DFT results

- a perfect crystal of hcp Ru, pulled normal to (10-11) at 0 K with the lateral lattice held and no shear, in its smallest cell, which allows no slip, tension positive: DFT-r2SCAN stress along the loading direction at 0% strain -0.1 GPa, stress along the loading direction at 3% strain 16.1 GPa, stress along the loading direction at 6% strain 28.4 GPa, stress along the loading direction at 9% strain 37.0 GPa, stress along the loading direction at 12% strain 42.9 GPa, stress along the loading direction at 15% strain 46.3 GPa
- Ni substituting for Cu at the Σ5 (210)[001] symmetric tilt grain boundary in fcc Cu, one Ni atom per 0.14 nm² of boundary, pulled along its normal at 0 K with the lateral lattice held, 30-site bicrystal 3.6 Å across at its narrowest with boundaries 12 Å apart, strain counted from the clean bicrystal's length, tension positive: DFT-r2SCAN (remark: the boundary hardly binds this guest, so it's unlikely to reach this coverage) stress along the loading direction at 16.5% strain 19.0 GPa